First-principles data

compound	space group	system	functional	remark	result
ZnLi2F4 (111)	Cmmm, No. 65	-	DFT-r2SCAN	perhaps lowered by a distortion	specific surface energy 0.33 J/m^2
Sc5Si4	Pnma, No. 62	-	DFT-r2SCAN	-	B_0 94 GPa
MoNb4C5 (310)	I4/m, No. 87	-	DFT-r2SCAN	on (310), O next to Nb, H to C and Nb	kinetic barrier to dissociation of surface-bound H2O with the r2SCAN meta-GGA 0.39 eV; energy of the H2O dissociation transition state with the r2SCAN functional -0.19 eV
InAlSi2Se6	P4/mbm	-	r2SCAN+rVV10	-	magnetic moment 0.00 μB/atom
GaMo5 (10-12)	P-3m1, No. 164	-	DFT-r2SCAN	-	specific surface energy 2.71 J/m^2
Ruddlesden-Popper distrontium titanate	-	-	HSE06's gap, shifted by Allen-Heine-Cardona theory (r2SCAN) and a learned potential's expansion (of a structure that only it relaxed)	-	E_g (300 K, r2SCAN phonons) 3.04 eV
OsSbSe	P21/c	-	r2SCAN+rVV10	-	B_0 152 GPa
tantalum dioxide fluoride	P3121, No. 152	-	DFT-HSE06	-	heat of formation -3.16 eV/atom
dinickel nitride	P42/mnm, No. 136	-	DFT-r2SCAN	-	heat of formation 0.22 eV/atom
Cu2Li2SiTe3Se	Pnma, No. 62	-	DFT-r2SCAN	-	energy above the convex hull of competing phases 52 meV per atom
ScAlO3	R-3	-	HSE06+D3	-	heat of formation -3.46 eV/atom
Fe2Al2N	P-4m2	(001) surface	DFT-r2SCAN	-	specific surface energy 1.28 J/m^2
Ga3Pt9Er2 (110)	Cmcm, No. 63	-	DFT-r2SCAN	-	specific surface energy 1.39 J/m^2
Bi2Te3O12	C2/c	-	DFT-r2SCAN	-	magnetic moment 0.00 μB/atom
perovskite yttrium orthoscandate (100)	-	-	DFT-r2SCAN	-	specific surface energy 1.43 J/m^2
Th2InLa3N4	P63/mmc, No. 194	-	DFT-r2SCAN	-	average volume per atom 20.9 Å³ per atom
NiScB3 (0001)	P-6m2, No. 187	-	DFT-r2SCAN	-	r2SCAN molecular adsorption energy of H2O -0.72 eV
Al2GaIr4CsGe	P4/nmm, No. 129	-	r2SCAN+rVV10	-	density ρ 11.35 g cm⁻³; energy above the convex hull of competing phases 21 meV per atom; E_coh 5.72 eV/atom; DOS at the Fermi level 0.26 per eV per atom
BaRb2SiO4 (001)	C2/m, No. 12	-	DFT (LDA)	-	specific surface energy 0.57 J/m^2
BaLa4Si3	I4/mcm	(100) surface	DFT-r2SCAN	-	specific surface energy 0.71 J/m^2
PbVO3	P4mm	-	DFT-r2SCAN	-	density ρ 7.44 g cm⁻³; energy above the convex hull of competing phases 26 meV per atom; E_coh 5.31 eV/atom
TiCu2RaS4 (10-10)	P3121, No. 152	-	r2SCAN+rVV10	about 1.2 eV more on a face of like energy	EA (semi-local DFT) 2.76 eV; semilocal IP 4.07 eV
LaAc3O9	P-1, No. 2	-	DFT-HSE06	-	magnetic moment 0.00 μB/atom
TiHf6ScN10	C2/m, No. 12	-	DFT-r2SCAN	-	heat of formation -1.90 eV/atom